DFT results

r²SCAN+U shifted to the HSE06 gap predicts that monoclinic CsNa2Fe3(P2O7)2Cl [C2/c, #15] has a photon energy hν at the 1 per micron onset of direct absorption of 5.52 eV, a computed E_onset − Eg of 1.28 eV, a photon energy hν at the 10 per micron onset of direct absorption of 6.07 eV, an optical absorption coefficient for vertical transitions at a wavelength of 589 nm of 0.00 per μm and a theoretical maximum power conversion efficiency of a 0.5 μm thick solar cell from direct absorption of 0.0 %.

r²SCAN shifted to the HSE06 gap gives Sr2ZnMoO6 [C2/m] a photon energy hν at the 1 per micron onset of direct absorption of 3.78 eV, a computed E_onset − Eg of 0.16 eV, a photon energy hν at the 10 per micron onset of direct absorption of 3.90 eV, an optical absorption coefficient for vertical transitions at a wavelength of 589 nm of 0.00 per μm and a theoretical maximum power conversion efficiency of a 0.5 μm thick solar cell from direct absorption of 0.3 %.

r²SCAN shifted to the HSE06 gap gives trigonal TbTmAg2O4 [P-3m1, #164] (remark: 4f levels left out) a photon energy hν at the 1 per micron onset of direct absorption of 4.66 eV, a computed E_onset − Eg of 0.93 eV, a photon energy hν at the 10 per micron onset of direct absorption of 4.73 eV, an optical absorption coefficient for vertical transitions at a wavelength of 589 nm of 0.00 per μm and a theoretical maximum power conversion efficiency of a 0.5 μm thick solar cell from direct absorption of 0.0 %.

r²SCAN shifted to the HSE06 gap + spin-orbit coupling predicts that rhombohedral NaLiPb2Cl6 [R3, #146] has a photon energy hν at the 1 per micron onset of direct absorption of 4.18 eV, a computed E_onset − Eg of 0.14 eV, a photon energy hν at the 10 per micron onset of direct absorption of 4.27 eV, an optical absorption coefficient for vertical transitions at a wavelength of 589 nm of 0.00 per μm and a theoretical maximum power conversion efficiency of a 0.5 μm thick solar cell from direct absorption of 0.0 %.

r²SCAN+rVV10 shifted to the HSE06 gap predicts that rhombohedral NaPbSI [R3m, #160] has a photon energy hν at the 1 per micron onset of direct absorption of 3.07 eV, a computed E_onset − Eg of 0.15 eV, a photon energy hν at the 10 per micron onset of direct absorption of 3.35 eV, an optical absorption coefficient for vertical transitions at a wavelength of 589 nm of 0.00 per μm and a theoretical maximum power conversion efficiency of a 0.5 μm thick solar cell from direct absorption of 3.5 %.

r²SCAN shifted to the HSE06 gap gives monoclinic KSrCuH4 [P21/m, #11] a photon energy hν at the 1 per micron onset of direct absorption of 3.81 eV, a computed E_onset − Eg of 0.20 eV, a photon energy hν at the 10 per micron onset of direct absorption of 4.06 eV, an optical absorption coefficient for vertical transitions at a wavelength of 589 nm of 0.00 per μm and a theoretical maximum power conversion efficiency of a 0.5 μm thick solar cell from direct absorption of 0.2 %.

r²SCAN shifted to the HSE06 gap gives TmCuS2 [Pnma] (remark: 4f levels left out) a photon energy hν at the 1 per micron onset of direct absorption of 3.00 eV, a computed E_onset − Eg of 0.32 eV, a photon energy hν at the 10 per micron onset of direct absorption of 3.40 eV, an optical absorption coefficient for vertical transitions at a wavelength of 589 nm of 0.00 per μm and a theoretical maximum power conversion efficiency of a 0.5 μm thick solar cell from direct absorption of 4.1 %.

r²SCAN+rVV10 shifted to the HSE06 gap predicts that orthorhombic Ba3GaSe4Cl [Pnma, #62] has a photon energy hν at the 1 per micron onset of direct absorption of 3.82 eV, a computed E_onset − Eg of 0.12 eV, a photon energy hν at the 10 per micron onset of direct absorption of 4.18 eV, an optical absorption coefficient for vertical transitions at a wavelength of 589 nm of 0.00 per μm and a theoretical maximum power conversion efficiency of a 0.5 μm thick solar cell from direct absorption of 0.3 %.

r²SCAN+rVV10 shifted to the HSE06 gap predicts that PbSnBrCl3 [Cmcm] has a photon energy hν at the 1 per micron onset of direct absorption of 3.05 eV, a computed E_onset − Eg of 0.02 eV, a photon energy hν at the 10 per micron onset of direct absorption of 3.06 eV, an optical absorption coefficient for vertical transitions at a wavelength of 589 nm of 0.00 per μm and a theoretical maximum power conversion efficiency of a 0.5 μm thick solar cell from direct absorption of 4.0 %.

r²SCAN shifted to the HSE06 gap predicts that Li7NbO6 [R3] has a photon energy hν at the 1 per micron onset of direct absorption of 5.61 eV, a computed E_onset − Eg of 0.25 eV, a photon energy hν at the 10 per micron onset of direct absorption of 5.66 eV, an optical absorption coefficient for vertical transitions at a wavelength of 589 nm of 0.00 per μm and a theoretical maximum power conversion efficiency of a 0.5 μm thick solar cell from direct absorption of 0.0 %.

r²SCAN shifted to the HSE06 gap predicts that Ra2EuBiO6 [C2/m] has a photon energy hν at the 1 per micron onset of direct absorption of 3.36 eV, a computed E_onset − Eg of 0.14 eV, a photon energy hν at the 10 per micron onset of direct absorption of 4.91 eV, an optical absorption coefficient for vertical transitions at a wavelength of 589 nm of 0.00 per μm and a theoretical maximum power conversion efficiency of a 0.5 μm thick solar cell from direct absorption of 2.1 %.

r²SCAN+rVV10 shifted to the HSE06 gap gives monoclinic KTbGeS4 [P21, #4] (remark: 4f levels left out) a photon energy hν at the 1 per micron onset of direct absorption of 3.67 eV, a computed E_onset − Eg of 0.25 eV, a photon energy hν at the 10 per micron onset of direct absorption of 4.23 eV, an optical absorption coefficient for vertical transitions at a wavelength of 589 nm of 0.00 per μm and a theoretical maximum power conversion efficiency of a 0.5 μm thick solar cell from direct absorption of 0.7 %.

r²SCAN shifted to the HSE06 gap gives LiCaRhF6 [P-31c] a photon energy hν at the 1 per micron onset of direct absorption of 4.77 eV, a computed E_onset − Eg of 0.03 eV, a photon energy hν at the 10 per micron onset of direct absorption of 7.83 eV, an optical absorption coefficient for vertical transitions at a wavelength of 589 nm of 0.00 per μm and a theoretical maximum power conversion efficiency of a 0.5 μm thick solar cell from direct absorption of 0.0 %.

r²SCAN+rVV10 shifted to the HSE06 gap predicts that triclinic CdAlBr4 [P-1, #2] has a photon energy hν at the 1 per micron onset of direct absorption of 3.74 eV, a computed E_onset − Eg of 0.24 eV, a photon energy hν at the 10 per micron onset of direct absorption of 3.82 eV, an optical absorption coefficient for vertical transitions at a wavelength of 589 nm of 0.00 per μm and a theoretical maximum power conversion efficiency of a 0.5 μm thick solar cell from direct absorption of 0.4 %.

r²SCAN shifted to the HSE06 gap predicts that monoclinic calcium gallogermanate [C2, #5] has a photon energy hν at the 1 per micron onset of direct absorption of 5.34 eV, a computed E_onset − Eg of 0.26 eV, a photon energy hν at the 10 per micron onset of direct absorption of 6.08 eV, an optical absorption coefficient for vertical transitions at a wavelength of 589 nm of 0.00 per μm and a theoretical maximum power conversion efficiency of a 0.5 μm thick solar cell from direct absorption of 0.0 %.

r²SCAN shifted to the HSE06 gap predicts that NaCd2GaF8 [Cmmm] has a photon energy hν at the 1 per micron onset of direct absorption of 6.53 eV, a computed E_onset − Eg of 0.55 eV, a photon energy hν at the 10 per micron onset of direct absorption of 7.40 eV, an optical absorption coefficient for vertical transitions at a wavelength of 589 nm of 0.00 per μm and a theoretical maximum power conversion efficiency of a 0.5 μm thick solar cell from direct absorption of 0.0 %.